| compound | symmetry | system | functional | remark | result |
|---|---|---|---|---|---|
| tetragonal YZnIn2 | P4/mmm, tetragonal | La_Y defect, 1 in 8 | DFT-LDA | - | density of states within about 0.4 eV of the Fermi energy 0.402 states/eV per atom |
| Hf2TiNi4Si4 | Immm | - | r2SCAN+rVV10 | - | density of states within about 0.4 eV of the Fermi energy 0.377 states/eV per atom |
| monoclinic La3Mo2WN6 | C2/m, monoclinic | - | GGA-PBEsol | doubtful: it relaxed to a cell whose proportions differ from the given one's by over 8% | density of states within about 0.4 eV of the Fermi energy 0.336 states/eV per atom; Voigt–Reuss–Hill shear modulus 124.3 GPa; Young's modulus E in the Hill approximation 308.3 GPa; frequency of the highest optical mode at Γ in the computed cell 759.1 1/cm; LaMoN2–LaWN2 mixing energy (P4/mmm endmembers as reference) -3.089 meV/atom; polycrystalline Poisson's ratio ν (Hill average) 0.240 |
| Sc4SnC2Se | P-6m2 | - | HSE | - | density of states within about 0.4 eV of the Fermi energy 0.183 states/eV per atom |
| trigonal V5W4 | P-3m1, trigonal | Mo_W defect (next to 8 V), 1 in 16 | GGA-PBEsol | - | density of states within about 0.4 eV of the Fermi energy 0.969 states/eV per atom |
| B2 PdCu | Pm-3m, cubic | Ta_Cu defect, 1 in 16 | HSE | - | density of states within about 0.4 eV of the Fermi energy 0.200 states/eV per atom |
| monoclinic Ta2W2MoS10 | Cm, monoclinic | - | N12 | - | density of states within about 0.4 eV of the Fermi energy 0.250 states/eV per atom |
| ZrTi3Ge3Si5 | P2 | - | r2SCAN+D3(BJ) | - | density of states within about 0.4 eV of the Fermi energy 0.344 states/eV per atom |
| trigonal TiMoSi | P31m, trigonal | Nb_Ti defect, 1 in 9 | TM | - | density of states within about 0.4 eV of the Fermi energy 0.809 states/eV per atom |
| tetragonal AuAg2In | P4/mmm, tetragonal | - | OFR2 | - | density of states within about 0.4 eV of the Fermi energy 0.322 states/eV per atom |
| tetragonal TaZnAl2 | P4/mmm, tetragonal | neutral Ta_Zn defect, 32-atom cell | r2SCAN+SOC | - | density of states within about 0.4 eV of the Fermi energy 0.368 states/eV per atom |
| tetragonal TaNb2Mo5 | I4/mmm, tetragonal | Hf_Nb defect, 1 in 8 | MGGAC | - | density of states within about 0.4 eV of the Fermi energy 0.606 states/eV per atom |
| tetragonal LaNiGeN | P4/nmm, tetragonal | neutral V_La defect, 32-atom cell | GGA-PBEsol | - | density of states within about 0.4 eV of the Fermi energy 0.441 states/eV per atom |
| tetragonal ZrCo2Zn | P4/mmm, tetragonal | Mg_Zn defect, 1 in 8 | r²SCAN | - | density of states within about 0.4 eV of the Fermi energy 0.309 states/eV per atom |
| VPt7Ge2 | I4/mmm | W substituting for V, 1 in 5 | r²SCAN | - | density of states within about 0.4 eV of the Fermi energy 0.472 states/eV per atom; spin polarisation in the vicinity of the Fermi level 25.68 %; total spin moment per cell 7.209 μ_B; largest atomic spin magnetic moment 1.776 μ_B |
| trigonal Ti6GeSi2 | P31m, trigonal | - | optB86b-vdW | - | density of states within about 0.4 eV of the Fermi energy 0.750 states/eV per atom |
| AuCuAg2 | P4/mmm | - | WC | - | density of states within about 0.4 eV of the Fermi energy 0.282 states/eV per atom |
| hexagonal ThCd2 | P6/mmm, hexagonal | In_Cd defect, 4.17% In | r²SCAN | - | density of states within about 0.4 eV of the Fermi energy 0.699 states/eV per atom |
| cubic Sc3SnO | Pm-3m, cubic | neutral V_Sn defect, 35-atom cell | r²SCAN | - | density of states within about 0.4 eV of the Fermi energy 0.817 states/eV per atom |
| rhombohedral Sc3Ni8In | R3m, rhombohedral | neutral V_Ni defect (site 1 of 4), 36-atom cell | HISS | - | density of states within about 0.4 eV of the Fermi energy 0.472 states/eV per atom |
| TiAl2 | I41/amd | W substituting for Ti, 1 in 8 | r²SCAN | - | density of states within about 0.4 eV of the Fermi energy 0.459 states/eV per atom |
| hexagonal IrPd5 | P-6m2, hexagonal | Zn_Pd defect (site 2 of 3), 1 in 45 | GGA-PBEsol | - | density of states within about 0.4 eV of the Fermi energy 1.642 states/eV per atom |
| trigonal PdAu3In3Sn3 | P3m1, trigonal | neutral Sn_Au defect (next to 1 Au, 1 In and 6 Sn), 30-atom cell | r²SCAN | doubtful | density of states within about 0.4 eV of the Fermi energy 0.359 states/eV per atom |
| tetragonal MgTi4O8 | I-4m2, tetragonal | neutral Ti_i defect, 26-atom cell | GGA-PBEsol | doubtful: the average over energy may be far from the value at the Fermi level itself, and can even change the other way | density of states within about 0.4 eV of the Fermi energy 0.404 states/eV per atom |